Computed values

- Ti8Al2BiSb (P-1): DFT (PBEsol) density of electronic states g(E) within roughly 0.4 eV on either side of the Fermi level 0.909 states/eV per atom, shear modulus (VRH average) 64.30 GPa, isotropic Young's modulus in the Voigt–Reuss–Hill (VRH) scheme 163.8 GPa, highest Gamma-point phonon wavenumber of the calculated cell 316.7 cm-1, mixing enthalpy with respect to C2/m Ti4AlSb and C2/m Ti4AlBi 1.668 meV atom⁻¹, Poisson's ratio (Voigt–Reuss–Hill average) 0.274
- Nb2WTiC4 (P3m1): PET-OMat-S (machine-learned potential) atomic volume 11.2 A^3/atom